Simulation summary

At the r2SCAN meta-GGA level, an O atom (bonded to 3 In and 1 Ga; 2.62 Å from the defect) at an O vacancy (charge +2; the missing O was bonded to 2 In and 1 Ga; nearest metals In at 2.2 Å, In at 2.2 Å, Ga at 2.9 Å, In at 3.1 Å and Ga at 3.2 Å) in a-InGaO (In:Ga = 2:1) (remark: such values missed their lab check; a learned potential made the glass) shows a quadrupole coupling C_Q of ¹⁷O of -2.78 MHz and a field-gradient asymmetry η of 0.77.
At the r2SCAN meta-GGA level, an O atom (bonded to 2 Ga and 2 Zn; 2.68 Å from the defect) at interstitial H (charge +1; as a hydroxyl; nearest metals Zn at 2.4 Å, Ga at 2.4 Å, Zn at 2.5 Å, Zn at 2.7 Å and Ga at 2.9 Å) in a-GaZnO (Ga:Zn = 1:2) (remark: such values missed their lab check; a learned potential made the glass) shows a quadrupole coupling C_Q of ¹⁷O of 2.62 MHz and a field-gradient asymmetry η of 0.81.
According to HSE06 on r2SCAN geometries, an O atom (bonded to 2 In, 1 Ga and 1 Zn; 3.33 Å from the defect) at an O vacancy holding one H (charge -1; as H on metal; the missing O was bonded to 1 In and 2 Ga; nearest metals In at 1.8 Å, Ga at 1.8 Å, Ga at 2.4 Å, Zn at 2.8 Å and In at 2.9 Å) in amorphous 2:3:1 indium-gallium-zinc oxide (remark: such values missed their lab check; a learned potential made the glass; metals trap two of the electrons, and in HSE06 such forms are almost never as stable as charge +1) has a quadrupole coupling C_Q of ¹⁷O of -2.93 MHz.
According to r2SCAN meta-GGA, an O atom (bonded to 4 Ga; to 3 Ga without the defect; 3.07 Å from the defect) at an O vacancy with one H 2.5 Å away (charge -1; as H on metal; the missing O was bonded to 3 Ga; the metals nearest to the vacant site are Ga at 1.1 Å, Ga at 1.6 Å, Ga at 2.5 Å, Ga at 3.1 Å and Ga at 3.4 Å) in glassy Ga2O3 (remark: such values missed their lab check; a learned potential made the glass; metals trap two of the electrons) has a quadrupole coupling C_Q of ¹⁷O of -2.27 MHz and a field-gradient asymmetry η of 0.68.
At the r2SCAN meta-GGA level, an O atom (bonded to 1 In, 1 Ga and 1 Zn; to 1 In, 1 Ga and 2 Zn without the defect; 2.29 Å from the defect) at an O vacancy holding one H (charge -1; as H on metal; the missing O was bonded to 2 Ga and 2 Zn; nearest metals Zn at 1.3 Å, Ga at 1.9 Å, Ga at 2.4 Å, Zn at 2.5 Å and Zn at 2.9 Å) in amorphous 1:1:4 indium-gallium-zinc oxide (remark: such values missed their lab check; a learned potential made the glass; metals trap two of the electrons, and in HSE06 such forms are almost never as stable as charge +1) shows a quadrupole coupling C_Q of ¹⁷O of 4.13 MHz and a field-gradient asymmetry η of 0.43.
At the r2SCAN meta-GGA level, an O atom (bonded to 2 Ga and 1 Zn; 3.33 Å from the defect) at an O vacancy holding two H (charge +2; as one H on metal and a hydroxyl; the missing O was bonded to 2 Ga and 1 Zn; nearest metals Ga at 1.5 Å, Zn at 2.4 Å, Ga at 2.5 Å, Zn at 3.1 Å and Zn at 3.3 Å) in amorphous Ga-Zn oxide (Ga:Zn = 1:1) (remark: such values missed their lab check; a learned potential made the glass) shows a quadrupole coupling C_Q of ¹⁷O of -4.33 MHz and a field-gradient asymmetry η of 0.81.
According to LAK on r2SCAN geometries, an O atom (bonded to 1 Ga and 3 Zn; 3.18 Å from the defect) at an O vacancy holding two H (charge +2; as one H on metal and a hydroxyl; the missing O was bonded to 2 Ga and 1 Zn; nearest metals Ga at 1.7 Å, Zn at 2.0 Å, Ga at 2.9 Å, Zn at 3.0 Å and Ga at 3.3 Å) in a-GaZnO (Ga:Zn = 1:5) (remark: such values missed their lab check; a learned potential made the glass) has a quadrupole coupling C_Q of ¹⁷O of 1.54 MHz.
According to r2SCAN with semicore states, an O atom (bonded to 3 In and 1 Zn at 2.07 to 2.36 Å) in amorphous 2:1:3 indium-gallium-zinc oxide (defect-free, quenched sample 3) (remark: such values missed their lab check; a learned potential made the glass) has a quadrupole coupling C_Q of ¹⁷O of 2.65 MHz.
According to HSE06 on r2SCAN geometries, an O atom (bonded to 3 In; 3.89 Å from the defect) at an O vacancy with one H 3.1 Å away (charge -1; as H on metal; the missing O was bonded to 1 Ga and 2 Zn; the metals nearest to the vacant site are Zn at 1.6 Å, Ga at 1.6 Å, Zn at 2.2 Å, Zn at 2.6 Å and In at 3.3 Å) in amorphous In-Ga-Zn oxide (In:Ga:Zn = 2:1:1) (remark: such values missed their lab check; a learned potential made the glass; the structure isn't a minimum in HSE06; it may ionize in a larger cell; metals trap two of the electrons, and in HSE06 such forms are almost never as stable as charge +1) has a quadrupole coupling C_Q of ¹⁷O of 5.70 MHz.
According to LAK on r2SCAN geometries, an O atom (neighbours Zn at 1.95 Å (which has 4 O), In at 2.06 Å (5 O), In at 2.13 Å (4 O); 2.65 Å from the defect) at an O vacancy holding two H (charge 0; as two H on metals; the missing O was bonded to 2 In and 2 Zn; nearest metals Zn at 1.9 Å, In at 2.4 Å, Zn at 2.6 Å, In at 2.8 Å and Zn at 3.0 Å) in a-InZnO (In:Zn = 1:2) (remark: such values missed their lab check; a learned potential made the glass; the sign means little, as η is near 1) has a quadrupole coupling C_Q of ¹⁷O of 3.31 MHz and a field-gradient asymmetry η of 0.94.
At the HSE06 on r2SCAN geometries level, an O atom (bonded to 1 In, 1 Ga and 2 Zn; 3.05 Å from the defect) at an O vacancy holding two H (charge +2; as one H on metal and a hydroxyl; the missing O was bonded to 3 In and 1 Zn; nearest metals In at 2.2 Å, In at 2.4 Å, Zn at 2.5 Å, In at 3.1 Å and In at 3.2 Å) in amorphous 1:3:6 indium-gallium-zinc oxide (remark: such values missed their lab check; a learned potential made the glass) shows a quadrupole coupling C_Q of ¹⁷O of 1.99 MHz.
According to LAK on r2SCAN geometries, an O atom (bonded to 3 Ga; 3.11 Å from the defect) at an O vacancy holding two H (charge +2; as one H on metal and a hydroxyl; the missing O was bonded to 3 Ga; nearest metals Ga at 1.8 Å, Ga at 2.0 Å, Ga at 2.2 Å, Ga at 3.1 Å and Zn at 3.6 Å) in a-GaZnO (Ga:Zn = 5:1) (remark: such values missed their lab check; a learned potential made the glass) has a quadrupole coupling C_Q of ¹⁷O of 3.77 MHz.
According to r2SCAN with semicore states, an O atom (bonded to 3 In at 2.05 to 2.08 Å) in glassy In2O3 (defect-free, quenched sample 7) (remark: such values missed their lab check; a learned potential made the glass) has a quadrupole coupling C_Q of ¹⁷O of 5.83 MHz.
At the HSE06 on r2SCAN geometries level, an O atom (bonded to 1 In, 1 Ga and 1 Zn; 3.08 Å from the defect) at an O vacancy with one H 4.2 Å away (charge -1; as H on metal; the missing O was bonded to 2 In, 1 Ga and 1 Zn; the metals nearest to the vacant site are In at 1.6 Å, In at 2.0 Å, Zn at 2.2 Å, Ga at 3.3 Å and Ga at 3.4 Å) in glassy InGaZnO4 (remark: such values missed their lab check; a learned potential made the glass; metals trap two of the electrons, and in HSE06 such forms are almost never as stable as charge +1) shows a quadrupole coupling C_Q of ¹⁷O of 4.96 MHz.
According to HSE06 on r2SCAN geometries, an O atom (bonded to 3 Ga; 2.69 Å from the defect) at an O vacancy holding one H (charge +1; as H on metal; the missing O was bonded to 1 In, 2 Ga and 1 Zn; nearest metals Ga at 1.8 Å, Zn at 2.1 Å, Ga at 2.3 Å, In at 2.4 Å and Ga at 3.5 Å) in amorphous 1:4:1 indium-gallium-zinc oxide (remark: such values missed their lab check; a learned potential made the glass) has a quadrupole coupling C_Q of ¹⁷O of 5.09 MHz.
At the r2SCAN meta-GGA level, an O atom (bonded to 2 In and 2 Ga; 3.23 Å from the defect) at an O vacancy (charge 0; the missing O was bonded to 1 In, 2 Ga and 1 Zn; nearest metals Ga at 1.8 Å, In at 1.8 Å, Zn at 2.5 Å, Ga at 2.5 Å and Ga at 3.5 Å) in amorphous 3:2:1 indium-gallium-zinc oxide (remark: such values missed their lab check; a learned potential made the glass) shows a quadrupole coupling C_Q of ¹⁷O of 2.95 MHz and a field-gradient asymmetry η of 0.26.